Compound  Symmetry  System  experiment  Method  Remark  Result
ZrSn4S4Se6  P3m1, No. 156  -  -  r2SCAN+D3(BJ)  -  onset of strong absorption (10 per μm) 2.028 eV; reflectance at 589 nm 32.87 %; refractive index at 589 nm 3.594; extinction coefficient at 589 nm 0.557; refractive index at 193 nm 2.139; extinction coefficient at 193 nm 2.586
monoclinic Y2O3  C2/m, No. 12  at p = 10 GPa  Y2O3 (B-type, C2/m) at ambient pressure: refractive index = 1.97 (at 589 nm, only one index listed)  r2SCAN  -  onset of strong absorption (10 per μm) 5.633 eV; reflectance at 589 nm 11.93 %; refractive index at 589 nm 2.055; extinction coefficient at 589 nm 0.000; refractive index at 193 nm 2.673; extinction coefficient at 193 nm 0.492
ordered Ga0.5Al0.5P0.625As0.375  Pmm2, No. 25  at p = 2 GPa  -  r2SCAN  -  onset of strong absorption (10 per μm) 3.084 eV; reflectance at 589 nm 29.03 %; refractive index at 589 nm 3.335; extinction coefficient at 589 nm 0.050; refractive index at 193 nm 1.706; extinction coefficient at 193 nm 2.931
K2TiBr4I2  C2/m, No. 12  -  -  PBEsol  -  onset of strong absorption (10 per μm) 1.367 eV; reflectance at 589 nm 17.75 %; refractive index at 589 nm 2.080; extinction coefficient at 589 nm 0.794; refractive index at 193 nm 2.170; extinction coefficient at 193 nm 0.611
orthorhombic SiS2  Ibam  -1.5% biaxial strain in the (010) plane  -  r2SCAN+D3(BJ)  -  onset of strong absorption (10 per μm) 4.424 eV; reflectance at 589 nm 14.50 %; refractive index at 589 nm 2.230; extinction coefficient at 589 nm 0.000; refractive index at 193 nm 2.751; extinction coefficient at 193 nm 1.321
cubic perovskite PbZrO3  -  -  PbZrO3 (Pbam): refractive index = 2.2 (at 589 nm, greatest principal value)  r2SCAN  -  onset of strong absorption (10 per μm) 3.658 eV; reflectance at 589 nm 20.01 %; refractive index at 589 nm 2.619; extinction coefficient at 589 nm 0.000; refractive index at 193 nm 2.543; extinction coefficient at 193 nm 1.954
Bi2Te3  P2_1/m, No. 11  -  Bi2Te3 (R-3m): refractive index = 9 (at 15000 nm)  PBEsol  -  onset of strong absorption (10 per μm) 1.061 eV; reflectance at 589 nm 66.94 %; extinction coefficient at 589 nm 4.876; refractive index at 193 nm 1.509; extinction coefficient at 193 nm 1.569
Al7N2P5  I-4m2, No. 119  in the Ga7N2P5 lattice  -  HSE06  -  onset of strong absorption (10 per μm) 3.393 eV; reflectance at 589 nm 23.77 %; refractive index at 589 nm 2.901; refractive index at 193 nm 2.402; extinction coefficient at 193 nm 2.999
CaNbVO6  P-1, No. 2  P-1 chemical order, 33% hetero-pairs  -  PBEsol  doubtful: it relaxed to a cell whose proportions differ from the given one's by over 8%  onset of strong absorption (10 per μm) 3.217 eV; reflectance at 589 nm 16.30 %; refractive index at 589 nm 2.354; extinction coefficient at 589 nm 0.000; refractive index at 193 nm 2.082; extinction coefficient at 193 nm 1.083
AgBC4P4  P-43m, No. 215  -  -  HSE03  -  onset of strong absorption (10 per μm) 3.925 eV; reflectance at 589 nm 12.98 %; refractive index at 589 nm 2.126; extinction coefficient at 589 nm 0.000; refractive index at 193 nm 1.010; extinction coefficient at 193 nm 1.357
Lu2Pt2O7  Fd-3m, No. 227  (111) biaxial strain, ε = -3.6%  -  revPBE0  -  onset of strong absorption (10 per μm) 5.177 eV; reflectance at 589 nm 16.25 %; refractive index at 589 nm 2.351; extinction coefficient at 589 nm 0.000; refractive index at 193 nm 2.797; extinction coefficient at 193 nm 1.536
Pb5SnS3Te3  P3m1  -  -  r2SCANh  -  onset of strong absorption (10 per μm) 1.708 eV; reflectance at 589 nm 53.56 %; refractive index at 589 nm 6.101; extinction coefficient at 589 nm 1.458; refractive index at 193 nm 1.034; extinction coefficient at 193 nm 1.626
YGeTaO6  P312, No. 149  -  -  HSE06  -  onset of strong absorption (10 per μm) 5.738 eV; reflectance at 589 nm 11.01 %; refractive index at 589 nm 1.993; extinction coefficient at 589 nm 0.000; refractive index at 193 nm 2.714; extinction coefficient at 193 nm 0.816
BiSbSi2O7  C2, No. 5  -  -  QSGW  -  onset of strong absorption (10 per μm) 5.987 eV; reflectance at 589 nm 9.410 %; refractive index at 589 nm 1.885; extinction coefficient at 589 nm 0.000; refractive index at 193 nm 2.460; extinction coefficient at 193 nm 0.253
AgAlO2  P63/mmc  +1.2% biaxial strain in the (11-20) plane  -  MS0  -  onset of strong absorption (10 per μm) 3.012 eV; reflectance at 589 nm 19.93 %; refractive index at 589 nm 2.613; extinction coefficient at 589 nm 0.000; refractive index at 193 nm 0.846; extinction coefficient at 193 nm 0.940
LaF3  P63/mmc  -1% uniaxial strain along [0001]  unstrained LaF3 (P-3c1): refractive index = 1.6 (approximate)  GW (G₀W₀@PBEsol)  -  onset of strong absorption (10 per μm) 11.15 eV; reflectance at 589 nm 5.106 %; refractive index at 589 nm 1.584; extinction coefficient at 589 nm 0.000; refractive index at 193 nm 1.659; extinction coefficient at 193 nm 0.000
SrGeP2O8  C2/m, No. 12  (001) biaxial strain, ε = +2.4%  -  DD-r2SCANH  -  onset of strong absorption (10 per μm) 9.226 eV; reflectance at 589 nm 4.808 %; refractive index at 589 nm 1.562; extinction coefficient at 589 nm 0.000; refractive index at 193 nm 1.650; extinction coefficient at 193 nm 0.000
GeHfO3  Pm-3m  -  -  AM05  -  onset of strong absorption (10 per μm) 2.554 eV; reflectance at 589 nm 29.88 %; refractive index at 589 nm 3.386; extinction coefficient at 589 nm 0.279; refractive index at 193 nm 1.395; extinction coefficient at 193 nm 1.546
NaZrPO5  C2/c, No. 15  (001) biaxial strain, ε = +2.4%  -  r2SCAN  -  onset of strong absorption (10 per μm) 5.170 eV; reflectance at 589 nm 8.267 %; refractive index at 589 nm 1.807; extinction coefficient at 589 nm 0.000; refractive index at 193 nm 1.543; extinction coefficient at 193 nm 0.909
reidite (ZrSiO4)  -  -  ZrSiO4 (zircon): refractive index = 1.923 (at 589 nm, birefringent)  PBEsol  -  onset of strong absorption (10 per μm) 4.441 eV; reflectance at 589 nm 14.28 %; refractive index at 589 nm 2.215; extinction coefficient at 589 nm 0.000; refractive index at 193 nm 2.777; extinction coefficient at 193 nm 0.648
ordered Ba0.5Sr0.5TlI3  R3, No. 146  +1.5% [0001] uniaxial strain  -  HSE06  -  onset of strong absorption (10 per μm) 4.535 eV; reflectance at 589 nm 11.22 %; refractive index at 589 nm 2.007; extinction coefficient at 589 nm 0.000; refractive index at 193 nm 1.699; extinction coefficient at 193 nm 1.569
ordered In0.375Ga0.5Al0.125P  Pm, No. 6  -  -  GW (G₀W₀@r2SCAN)  -  onset of strong absorption (10 per μm) 3.328 eV; reflectance at 589 nm 26.99 %; refractive index at 589 nm 3.163; extinction coefficient at 589 nm 0.021; refractive index at 193 nm 2.117; extinction coefficient at 193 nm 2.928
AlAsSiS  P3m1, No. 156  (0001) biaxial strain, ε = -0.5%  -  RS-DDH  -  onset of strong absorption (10 per μm) 3.286 eV; reflectance at 589 nm 23.93 %; refractive index at 589 nm 2.916; extinction coefficient at 589 nm 0.000; refractive index at 193 nm 2.210; extinction coefficient at 193 nm 2.018
AuCl3  P2_1/c, No. 14  -  -  M08-HX  -  onset of strong absorption (10 per μm) 5.467 eV; reflectance at 589 nm 10.19 %; refractive index at 589 nm 1.938; extinction coefficient at 589 nm 0.000; refractive index at 193 nm 1.670; extinction coefficient at 193 nm 0.980